ZnAl6SiN8 (space group #6), Va_{N}× (site 6 of 6), 32-atom cell, from the pure elements
functional: MACE-MPA-0+D3(BJ) (machine-learned potential)
formation energy: 5.70 eV

Pt2Ge3 (space group #62), (100) slab, 8.2 Å film
functional: GGA-PBE
work function: 4.80 eV

ordered CdS0.5Se0.5 (space group #166)
functional: GGA-PBE
remark: doubtful
density of states within about 0.2 eV of the Fermi level: 0.103 states/eV per atom

ordered Mg0.25Cd0.75S0.25Se0.75 (space group #160), (11-20) slab, 8.5 Å film
functional: RPBE
theoretical smallest direct gap: 2.058 eV